Computed values

Crystal; Symmetry; Case; Functional; Remark; Calculated band gap [eV]
Sr4Ti2MoRuO12; I4/mmm, tetragonal; -; DFT-PBEsol; -; 0.50
FeCu8; I4/mmm; (001) surface, 3.5 Å film; PBEsol+DMFT; not the ground state; 0.00
Lu2Sc2In2O; Fmmm; -; DFT-r2SCAN; -; 0.00
Ba4In4AsP3; Pm; -; rMS-RPBEl; -; 0.00